First-principles data

Crystal  Case  Method  Remark  Bond length C-H [Å]  Bond length C-C [Å]
Ru(0001), with a quarter layer of O in hcp hollows (2×2)  C atom (bonded to 3 H and C; 2.6 Å above the adsorbate-free surface's top heavy atom; one of 2 alike) of intact adsorbed SiH2(NEt2)2, coverage 0.57 per nm²  r2SCAN+rVV10  partly dissociated, with a bond stretched by over 18%; at best metastable, as a reacted form is lower; a bond of the surface opens  1.09  1.52